We ran PBEsol on CeCoSb2 (space group P4/nmm) (biaxially strained by +0.8% in the (110) plane) and found that its out-of-plane strain ε_⊥ for the (110) orientation is -0.395 %.

When Mn2Al (space group I4/mmm) (+1% biaxial strain in the (110) plane) is calculated with r2SCAN, the out-of-plane strain ε_⊥ for the (110) orientation is -0.608 %.

We ran PBEsol on Ti3Cu (space group Pm-3m) (biaxially strained by +1% in the (110) plane) (remark: doubtful) and found that its out-of-plane strain ε_⊥ for the (110) orientation is -1.576 %.

When HfNi4S4 (space group I-42m) (biaxially strained by -0.5% in the (110) plane) is calculated with r2SCAN, the out-of-plane strain ε_⊥ for the (110) orientation is 0.615 %.

When CdAs2 (space group I4122) (biaxially strained by -1% in the (110) plane) is calculated with HSE06, the out-of-plane strain ε_⊥ for the (110) orientation is 0.584 %.

When Ti3Mo5 (space group P4/mmm) (+1.2% biaxial strain in the (110) plane) is calculated with r2SCAN, the out-of-plane strain ε_⊥ for the (110) orientation is -1.374 %.

When Mg5Zr4 (space group I4/mmm) (-2% biaxial strain in the (110) plane) is calculated with r2SCAN, the out-of-plane strain ε_⊥ for the (110) orientation is 2.095 %.

When GeSe2 (space group I-42d) (biaxially strained by -1.5% in the (110) plane) is calculated with HSE06, the out-of-plane strain ε_⊥ for the (110) orientation is 1.485 %.

When δ′-Ti2N (biaxially strained by +0.75% in the (110) plane) is calculated with r2SCAN, the out-of-plane strain ε_⊥ for the (110) orientation is -0.609 %.

We ran PBEsol on MnFeZrGe2 (space group I-4m2) (biaxially strained by +2% in the (110) plane) and found that its out-of-plane strain ε_⊥ for the (110) orientation is -1.344 %.

We ran r2SCAN on Nb2Co3Al (space group P4/mmm) (biaxially strained by +3% in the (110) plane) and found that its out-of-plane strain ε_⊥ for the (110) orientation is -3.428 %.

We ran r2SCAN on Au3AgIn3Sb2 (space group I-4m2) (biaxially strained by -1% in the (110) plane) and found that its out-of-plane strain ε_⊥ for the (110) orientation is 1.485 %.

We ran PBEsol on Sc4TiCd5 (space group P4/mmm) (biaxially strained by +1% in the (110) plane) and found that its out-of-plane strain ε_⊥ for the (110) orientation is -0.603 %.

When Mn7Pd9 (space group I4/mmm) (biaxially strained by +2.4% in the (110) plane) is calculated with PBEsol (remark: not the ground state), the out-of-plane strain ε_⊥ for the (110) orientation is -2.130 %.

We ran PBEsol on ordered Hf0.75Zr0.25O2 (space group P-4m2) (biaxially strained by -3% in the (110) plane) and found that its out-of-plane strain ε_⊥ for the (110) orientation is 1.223 %.

When AgCu2I4 (space group P-42m) (biaxially strained by -1% in the (110) plane) is calculated with r2SCAN, the out-of-plane strain ε_⊥ for the (110) orientation is 0.704 %.